Simulation summary

We ran ωB97X-D3(BJ) on gaseous PH2(NEtMe) (name: (ethylmethylamino)phosphine) and found that its Hirshfeld atomic charge of P is 0.09 e, its lowest partial atomic charge (Hirshfeld) on a lone hydrogen attached to the central phosphorus is -0.03 e, its max. Hirshfeld charge per terminal H on central P is -0.01 e and its Hirshfeld group charge of the methylethylamido (NMeEt) ligand is -0.04 e.
When gaseous PS⁺ (singlet, cation of: phosphorus monosulfide) is calculated with ωB97X-D3(BJ), the Hirshfeld atomic charge of P is 0.66 e and the Hirshfeld atomic charge of S is 0.34 e.
When gaseous POF2 (name: difluorooxophosphorus) is calculated with ωB97X-D3(BJ), the Hirshfeld atomic charge of P is 0.52 e, the Hirshfeld atomic charge of O is -0.32 e, the Hirshfeld charge on each F atom is -0.10 e, the P Hirshfeld spin population is 0.59, the O Hirshfeld spin population is 0.24 and the Hirshfeld spin on each F is 0.09.
We ran ωB97X-D3(BJ) on gaseous P(vinyl)2 (name: divinylphosphorus) and found that its Hirshfeld atomic charge of P is 0.10 e, its Hirshfeld charge on each vinyl ligand is -0.05 e, its P Hirshfeld spin population is 0.58 and its Hirshfeld spin population on each vinyl ligand is 0.21.
When gaseous PMe2Ph⁺ (doublet, cation of: dimethyl(phenyl)phosphine) is calculated with ωB97X-D3(BJ), the Hirshfeld atomic charge of P is 0.42 e, the stockholder (Hirshfeld) charge on each methyl ligand is 0.15 e, the Hirshfeld charge on the phenyl ligand is 0.28 e, the P Hirshfeld spin population is 0.61, the Hirshfeld spin density on each methyl ligand is 0.08 and the Hirshfeld spin population on the phenyl ligand is 0.23.
We ran ωB97X-D3(BJ) on gaseous PO(OH)2⁺ (singlet, cation of: dihydroxooxophosphorus) and found that its Hirshfeld atomic charge of P is 0.84 e, its Hirshfeld partial charge on the terminal oxygen bound to the central phosphorus is -0.21 e and its sum of the O and H Hirshfeld charges in each hydroxo ligand is 0.18 e.
When gaseous PH2(OH)⁺ (doublet, cation of: hydroxyphosphine) is calculated with ωB97X-D3(BJ), the Hirshfeld atomic charge of P is 0.64 e, the Hirshfeld charge on each terminal H atom bonded to the central P is 0.10 e, the Hirshfeld charge on the OH ligand is 0.15 e, the P Hirshfeld spin population is 0.71, the spin population (Hirshfeld) of each terminal hydrogen attached to the central phosphorus is 0.06 and the integrated spin density on the OH ligand (Hirshfeld partitioning) is 0.18.
When gaseous P(NMe2) (name: (dimethylamido)phosphorus) is calculated with ωB97X-D3(BJ), the Hirshfeld atomic charge of P is -0.05 e and the Hirshfeld charge on the NMe2 ligand is 0.05 e.
We ran ωB97X-D3(BJ) on gaseous PCl2 (name: phosphorus dichloride) and found that its Hirshfeld atomic charge of P is 0.15 e, its Hirshfeld charge on each Cl atom is -0.08 e, its P Hirshfeld spin population is 0.76 and its Hirshfeld spin on each Cl is 0.12.
When gaseous PBr⁺ (doublet, cation of: phosphorus monobromide) is calculated with ωB97X-D3(BJ), the Hirshfeld atomic charge of P is 0.62 e, the Hirshfeld atomic charge of Br is 0.38 e, the P Hirshfeld spin population is 0.82 and the Br Hirshfeld spin population is 0.18.
We ran ωB97X-D3(BJ) on gaseous PO2(OH)⁺ (doublet, cation of: hydroxodioxophosphorus) and found that its Hirshfeld atomic charge of P is 0.86 e, its lowest partial atomic charge (Hirshfeld) on a lone oxygen attached to the central phosphorus is -0.16 e, its max. Hirshfeld charge per terminal O on central P is 0.08 e, its Hirshfeld charge on the OH ligand is 0.21 e, its P Hirshfeld spin population is 0.03 and its min. Hirshfeld spin pop. per terminal O on central P is 0.11.
When gaseous PMe2(OSiMe3) (name: dimethyl(trimethylsiloxy)phosphine) is calculated with ωB97X-D3(BJ), the Hirshfeld atomic charge of P is 0.18 e, the stockholder (Hirshfeld) charge on each methyl ligand is -0.03 e and the Hirshfeld charge on the trimethylsiloxo ligand is -0.14 e.